Computed values

the symmetrical tilt grain boundary (22-43)[1-100] in hcp zirconium was studied in PBEsol (remark: not checked against measurements; may depend on the cell's size; the boundary is a wide layer), where its work of separation equals 3.28 J/m².
Within PBEsol, the Mo-Mo contact between bcc (001) faces with interfacial N at 6.7 at/nm² (listed from the bottom up, close-packed rows parallel) (remark: the same calculation in r2SCAN missed its lab check; an idealized interface) is found to have a work of separation (at the weakest cut) of 4.51 J/m².